DFT results

Crystal & Space group & System & Theory & Result \\
\hline
Sn$_2$GeSi$_5$ & Pm & - & SevenNet-l3i5 (machine-learned potential) & mean atomic volume 24.2 Å3/atom \\
Cu3AsSe3S & R3m & on the lattice of Cu3TaSe3S & GGA-PBEsol & density of states N(E) averaged over approximately E$_F$ ± 0.2 eV 0.553 states/eV per atom \\